Formula	Symmetry	Theory	Result
Ti4C2PS	P-6m2	DFT (r2SCAN)	formation energy from the elements -1.28 eV atom⁻¹
FrK5F6	C2/m	DFT (r2SCAN)	me* (DOS) 0.49 mₑ; electron effective density of states (Nc) at room temperature 8.6e+18 per cm³; energy distance from the lowest conduction band to the next 1.96 eV; effective hole mass 23 mₑ; mdh* 37 mₑ; Nv at room temperature 5.7e+21 per cm³
YPt4Al3	R-3m	DFT (r2SCAN)	ε″ (interband, 0.5 eV) 29; ε″ (interband, 0.75 eV) 39; ε″ (interband, 1 eV) 48; ε″ (interband, 1.25 eV) 38; ε″ (interband, 1.5 eV) 29; ε″ (interband, 2 eV) 20
C40 NbSi2	-	DFT (r2SCAN)	CIELAB lightness L* 77; colour parameter a* -3; CIELAB b* -1; CIELAB chroma C* 3
Ac2MnScO6	P4/mmm	r2SCAN+U	unscreened free-carrier plasma energy ħω_p 2.05 eV; smallest principal Drude plasma energy ħω_p 0.90 eV; lowest plasmon energy ħω_pl 1.22 eV; width of the transparent window on the high-energy side of the plasmon 0.00 eV; solar absorptance αs (opaque) 83 %; visible light transmission (VLT) through a 10 nm film 95 %
ZrZnAl	P-6m2	DFT (r2SCAN)	formation energy from the elements -0.51 eV atom⁻¹
BaLa2Ag	P4mm	DFT (r2SCAN)	site-projected magnetic moment of Ba 0.05 Bohr magnetons
BaAu4Al8Ge	P4mm	DFT (r2SCAN)	shear modulus 47.3 GPa; Young's modulus E 121 GPa; Poisson ratio 0.28; crystal density 7.36 g/cm³; K 90.4 GPa; A^U 0.34